DFT results

1. Cu3Ni [Fm-3m]: RPA@r²SCAN E_f 0.06 eV atom⁻¹
2. InAsO4 [Cmmm]: r2SCAN meta-GGA E_f -1.48 eV atom⁻¹; vs experiment: InAsO4 (phase not stated): formation enthalpy = -233.8 kcal/mol (298 K)
3. AuGaSe2 [I-42d]: PET-MAD-S 1.6 (machine-learned potential) E_f -0.37 eV atom⁻¹
4. SO2 [Ima2]: N12 (remark: doubtful: it relaxed to a cell whose proportions differ from the given one's by over 8%) E_f -1.09 eV atom⁻¹
5. Ti2Ge [I4/mmm]: DFT-LDA (remark: doubtful: it includes the strain energy of another functional's geometry) E_f -0.56 eV atom⁻¹
6. Sr3Ag2Sn2P4 [P-3m1]: HSE06 hybrid DFT E_f -0.52 eV atom⁻¹
7. Cd3Cu2ZnO6 [C2]: DFT (PBEsol) E_f -0.76 eV atom⁻¹
8. BaSrPb [F-43m]: DFT (PBEsol) E_f -0.51 eV atom⁻¹
9. Au2AgZn [C2/m]: r²SCAN+rVV10 (remark: doubtful: it includes the strain energy of another functional's geometry) E_f -0.12 eV atom⁻¹
10. W2CoNi [Pmm2]: r2SCAN meta-GGA E_f 0.14 eV atom⁻¹
11. Sr4BaTe5 [I4/mmm]: WC (remark: doubtful: it includes the strain energy of another functional's geometry) E_f -1.76 eV atom⁻¹
12. Sc4As3S [Cmmm]: r2SCAN meta-GGA E_f -1.78 eV atom⁻¹
13. SrLaAgSn [F-43m]: MACE-MPA-0 (machine-learned potential) E_f -0.54 eV atom⁻¹
14. Sr3Ca3GeO8 [C2/m]: DFT (PBEsol) E_f -2.67 eV atom⁻¹
15. K2Li2PtO4 [C2/m]: DFT (PBEsol) E_f -1.39 eV atom⁻¹
16. LuTi2Al4 [I4/mmm]: HSE06 hybrid DFT E_f -0.46 eV atom⁻¹
17. KRb3Pt2H4 [P-4m2]: r²SCAN+D3(BJ)-ATM E_f -0.38 eV atom⁻¹
18. LuAuOS [Cmme]: DFT-LDA E_f -2.08 eV atom⁻¹
19. LiZnSn [F-43m]: rev-vdW-DF2 E_f -0.03 eV atom⁻¹
20. TiSi5C6 [P3m1]: r²SCAN+SOC E_f -0.30 eV atom⁻¹
21. MgAuIn [F-43m]: SOGGA E_f -0.36 eV atom⁻¹
22. Cs2NaTaSe4 [I-42m]: optB88-vdW E_f -1.18 eV atom⁻¹
23. BaPd2Ge [R-3m]: SevenNet-l3i5 (machine-learned potential) E_f -0.66 eV atom⁻¹
24. Nb2Si [P63/mmc]: DFT-LDA E_f -0.39 eV atom⁻¹
25. Na2Be2AsP [Imma]: r2SCAN meta-GGA E_f -0.54 eV atom⁻¹
26. Sr6S5 [C2/m]: DFT (PBEsol) E_f -1.97 eV atom⁻¹
27. Ba4TeSe3 [R-3m]: DFT (PBEsol) E_f -2.00 eV atom⁻¹
28. WRu2Ni [I4/mmm]: r2SCAN meta-GGA E_f 0.04 eV atom⁻¹
29. MgAs4O8 [P-1]: DFT (PBEsol) E_f -1.33 eV atom⁻¹
30. Zn4TeSe3 [Cm]: DFT (PBEsol) E_f -0.46 eV atom⁻¹
31. SrZnC2O6 [R-3]: r²SCAN+D3(BJ) E_f -2.04 eV atom⁻¹
32. epsilon-InSe [P-6m2]: r²SCAN+rVV10 (remark: doubtful: it includes the strain energy of another functional's geometry) E_f -0.65 eV atom⁻¹; vs experiment: InSe (rhombohedral, R3m): formation enthalpy = -118 kJ/mol (298 K)